Eu2OsRh4B4 (Fmmm) was studied in r2SCAN, where its volume equals 13.9 Å³/atom.
rhombohedral Ba2AcSbO6 (R-3, #148) was studied in derived from HSE06 and from the Bethe-Salpeter equation (on r²SCAN's bands), where its photon energy of the lowest singlet exciton, which lies its binding energy below the least direct gap in HSE06 equals 5.10 eV.